Simulation summary

compound, symmetry, case, theory, conduction-band deformation potential [eV]
alpha-BiO5PbV, -, -, "strained cells' levels (r2SCAN, without spin-orbit coupling)", 1.6
Sn2Sb2Te5, P-3m1, -, "strained cells' levels (r2SCAN, without spin-orbit coupling)", 3.5
Mg2SSe, "Pna21, No. 33", "temperature: 600, bands: hse06, carriers: electrons, doping: 19", "strained cells' levels (r2SCAN, without spin-orbit coupling)", 3.2
Al2GeN4Zn, "Pmn21, No. 31", "temperature: 300, bands: hse06, carriers: electrons, doping: 19", "strained cells' levels (r2SCAN, without spin-orbit coupling)", 6.2
MgIn2O4, P4122, "temperature: 900, bands: hse06, carriers: electrons, doping: 19", "strained cells' levels (r2SCAN, without spin-orbit coupling)", 3.8
AsBiCa2O6, "Cmc21, No. 36", -, "strained cells' levels (r2SCAN, without spin-orbit coupling)", 2.2
Na2SiS3, Cmc21, -, "strained cells' levels (r2SCAN, without spin-orbit coupling)", 0.8
GaO3Sc, "P63cm, No. 185", -, "strained cells' levels (r2SCAN, without spin-orbit coupling)", 5.1
Zn2InGaO5, P63/mmc, -, "strained cells' levels (r2SCAN, without spin-orbit coupling)", 5.4
F4LaTl, "P4/mmm, No. 123", -, "strained cells' levels (r2SCAN, without spin-orbit coupling)", 3.4
GeS4Zn2, "I-42m, No. 121", -, "strained cells' levels (r2SCAN, without spin-orbit coupling)", 4.4
BiSbTe3, "P21/m, No. 11", "temperature: 600, bands: hse06, carriers: electrons, doping: 19", "strained cells' levels (r2SCAN, without spin-orbit coupling)", 4.0
LaSe6Y3, "P21/m, No. 11", -, "strained cells' levels (r2SCAN, without spin-orbit coupling)", 2.9
O3-NaScO2, R-3m, "temperature: 300, bands: hse06, carriers: electrons, doping: 19", "strained cells' levels (r2SCAN, without spin-orbit coupling)", 2.2
Ag2SiS3, P21/c, -, "strained cells' levels (r2SCAN, without spin-orbit coupling)", 3.5
Cu2ZnGeTeS3, P1, "temperature: 900, bands: hse06, carriers: electrons, doping: 19", "strained cells' levels (r2SCAN, without spin-orbit coupling)", 5.2
CaHfN2, R-3m, -, "strained cells' levels (r2SCAN, without spin-orbit coupling)", 5.0
CdZn4Te5, P3m1, -, "strained cells' levels (r2SCAN, without spin-orbit coupling)", 6.5
BaIn2Te4, "Cccm, No. 66", -, "strained cells' levels (r2SCAN, without spin-orbit coupling)", 0.9
elpasolite cesium sodium bismuth chloride, -, -, "strained cells' levels (r2SCAN, without spin-orbit coupling)", 1.2
germanium diselenide, "Fdd2, No. 43", -, "strained cells' levels (r2SCAN, without spin-orbit coupling)", 0.9
AuScS2, R-3m, -, "strained cells' levels (r2SCAN, without spin-orbit coupling)", 2.4
Cu2Te4Tl2Zr, "C222, No. 21", -, "strained cells' levels (r2SCAN, without spin-orbit coupling)", 1.5
Bi3InTe6, "R3m, No. 160", -, "strained cells' levels (r2SCAN, without spin-orbit coupling)", 2.2